Simulation summary

1. trigonal PuMnCsF6 (P312): r2SCAN+U Mn quadrupolar coupling constant CQ (absolute value) 6.47 MHz, highest ν_NQR(Mn) 1.85 MHz, EFG tensor eigenvalue Vzz for F 2.76 ×10²¹ V/m², EFG asymmetry parameter η at the F site 0.72
2. CaLaMg (I4mm): r2SCAN La quadrupolar coupling constant CQ (absolute value) 32.7 MHz, highest ν_NQR(La) 7.01 MHz, EFG tensor eigenvalue Vzz for Mg 0.06 ×10²¹ V/m², EFG asymmetry parameter η at the Mg site 0.00, Mg quadrupolar coupling constant CQ (absolute value) 0.280 MHz, highest ν_NQR(Mg) 0.084 MHz
3. rhombohedral CoSmH6 (R-3m): r2SCAN H quadrupolar coupling constant CQ (absolute value) 0.075 MHz, highest ν_NQR(H) 0.063 MHz
4. Cs2U3MoO12 (R-3m): r2SCAN+U Mo quadrupolar coupling constant CQ (absolute value) 8.29 MHz, highest ν_NQR(Mo) 2.49 MHz
5. tetragonal Ni2Sc2Ca (P4/mbm): r2SCAN Sc quadrupolar coupling constant CQ (absolute value) 16.4 MHz, highest ν_NQR(Sc) 3.52 MHz, EFG tensor eigenvalue Vzz for Ni -3.69 ×10²¹ V/m², EFG asymmetry parameter η at the Ni site 0.98, Ni quadrupolar coupling constant CQ (absolute value) 14.5 MHz, highest ν_NQR(Ni) 8.31 MHz
6. trigonal Re2SrBa3N6 (P-3m1): r2SCAN Re quadrupolar coupling constant CQ (absolute value) 3184 MHz, highest ν_NQR(Re) 955 MHz, EFG tensor eigenvalue Vzz for N 6.57 ×10²¹ V/m², EFG asymmetry parameter η at the N site 0.54, N quadrupolar coupling constant CQ (absolute value) 3.25 MHz, highest ν_NQR(N) 2.87 MHz
7. tetragonal AuCuPtSc (I-4m2): r2SCAN Cu quadrupolar coupling constant CQ (absolute value) 21.7 MHz, highest ν_NQR(Cu) 10.9 MHz
8. rhombohedral CuRb3Te2 (R-3c): r2SCAN+rVV10 Cu quadrupolar coupling constant CQ (absolute value) 46.0 MHz, highest ν_NQR(Cu) 23.0 MHz, EFG tensor eigenvalue Vzz for Te 14.0 ×10²¹ V/m², EFG asymmetry parameter η at the Te site 0.00
9. tetragonal GaIrNiNb (I-4m2): r2SCAN Ni quadrupolar coupling constant CQ (absolute value) 19.4 MHz, highest ν_NQR(Ni) 9.69 MHz, EFG tensor eigenvalue Vzz for Ga 4.87 ×10²¹ V/m², EFG asymmetry parameter η at the Ga site 0.00, Ga quadrupolar coupling constant CQ (absolute value) 20.2 MHz, highest ν_NQR(Ga) 10.1 MHz
10. tetragonal Ga2ZnFe5 (I4/mmm): r2SCAN Ga quadrupolar coupling constant CQ (absolute value) 19.4 MHz, highest ν_NQR(Ga) 9.72 MHz
11. monoclinic SrCrO5As (C2/c): r2SCAN+U Cr quadrupolar coupling constant CQ (absolute value) 56.6 MHz, highest ν_NQR(Cr) 28.4 MHz, EFG tensor eigenvalue Vzz for As 1.56 ×10²¹ V/m², EFG asymmetry parameter η at the As site 0.46, As quadrupolar coupling constant CQ (absolute value) 11.7 MHz, highest ν_NQR(As) 6.06 MHz
12. tetragonal AuRbBr2Cl (I4/mmm): r2SCAN+rVV10 Br quadrupolar coupling constant CQ (absolute value) 408 MHz, highest ν_NQR(Br) 204 MHz, EFG tensor eigenvalue Vzz for Cl 19.6 ×10²¹ V/m², EFG asymmetry parameter η at the Cl site 0.00, Cl quadrupolar coupling constant CQ (absolute value) 38.8 MHz, highest ν_NQR(Cl) 19.4 MHz
13. tetragonal AcSbS (P4/nmm): r2SCAN+rVV10 S quadrupolar coupling constant CQ (absolute value) 3.96 MHz, highest ν_NQR(S) 1.98 MHz
14. KLiMnO2 (C2/m): r2SCAN+U Li quadrupolar coupling constant CQ (absolute value) 0.091 MHz, highest ν_NQR(Li) 0.051 MHz, EFG tensor eigenvalue Vzz for Mn 6.54 ×10²¹ V/m², EFG asymmetry parameter η at the Mn site 0.01, Mn quadrupolar coupling constant CQ (absolute value) 52.2 MHz, highest ν_NQR(Mn) 15.7 MHz
15. rhombohedral GdPb4Sb3O13 (R3m): r2SCAN Sb quadrupolar coupling constant CQ (absolute value) 162 MHz, highest ν_NQR(Sb) 48.6 MHz
16. monoclinic ZrHfS (C2/m): r2SCAN Zr quadrupolar coupling constant CQ (absolute value) 4.38 MHz, highest ν_NQR(Zr) 1.25 MHz, EFG tensor eigenvalue Vzz for S 0.05 ×10²¹ V/m², EFG asymmetry parameter η at the S site 0.84, S quadrupolar coupling constant CQ (absolute value) 0.079 MHz, highest ν_NQR(S) 0.044 MHz
17. Sr2RhPdBi2 (Ibam): r2SCAN+rVV10 Bi quadrupolar coupling constant CQ (absolute value) 36.0 MHz, highest ν_NQR(Bi) 5.75 MHz
18. triclinic CuC10N2H8I2Cl2 (P-1): r2SCAN+rVV10 Cu quadrupolar coupling constant CQ (absolute value) 36.3 MHz, highest ν_NQR(Cu) 18.2 MHz, EFG tensor eigenvalue Vzz for I 115 ×10²¹ V/m², EFG asymmetry parameter η at the I site 0.07, I quadrupolar coupling constant CQ (absolute value) 1920 MHz, highest ν_NQR(I) 576 MHz
19. tetragonal Al5NiZr (P4/mmm): r2SCAN Ni quadrupolar coupling constant CQ (absolute value) 6.04 MHz, highest ν_NQR(Ni) 3.02 MHz
20. Ca2Pt3Ga (R-3m): r2SCAN Ga quadrupolar coupling constant CQ (absolute value) 24.5 MHz, highest ν_NQR(Ga) 12.2 MHz
21. monoclinic GaBi2Se4Cl (C2/m): r2SCAN+rVV10 Ga quadrupolar coupling constant CQ (absolute value) 23.6 MHz, highest ν_NQR(Ga) 11.9 MHz, EFG tensor eigenvalue Vzz for Cl -7.31 ×10²¹ V/m², EFG asymmetry parameter η at the Cl site 0.42, Cl quadrupolar coupling constant CQ (absolute value) 14.4 MHz, highest ν_NQR(Cl) 7.43 MHz
22. tetragonal Rh6NiV (I4/mmm): r2SCAN Ni quadrupolar coupling constant CQ (absolute value) 1.07 MHz, highest ν_NQR(Ni) 0.537 MHz
23. rhombohedral GaZr2P3O12 (R-3c): r2SCAN Zr quadrupolar coupling constant CQ (absolute value) 7.54 MHz, highest ν_NQR(Zr) 2.26 MHz, EFG tensor eigenvalue Vzz for P 0.39 ×10²¹ V/m², EFG asymmetry parameter η at the P site 0.53
24. monoclinic Sn2Ni2Ba2N (C2/m): r2SCAN Ni quadrupolar coupling constant CQ (absolute value) 10.5 MHz, highest ν_NQR(Ni) 5.95 MHz, EFG tensor eigenvalue Vzz for Sn 7.50 ×10²¹ V/m², EFG asymmetry parameter η at the Sn site 0.36, EFG tensor eigenvalue Vzz for N -1.66 ×10²¹ V/m², EFG asymmetry parameter η at the N site 0.38